DFT results

Compound; Symmetry; Case; Functional; Tensile surface stress averaged over directions [N/m]
ZrV6P4; #187; (11-20)-oriented surface, outermost layer P, subsurface 2 V; r²SCAN; 0.4
hcp Ni; -; (10-11)-oriented surface, outermost layer Ni, subsurface Ni; r²SCAN; 1.9
FeSbTe; #14; (001)-oriented surface, outermost layer SbTe, subsurface 2 Fe; r²SCAN; -0.4
CrB-type YSi; #63; (010)-oriented surface, outermost layer Y, subsurface Si; r²SCAN; 1.4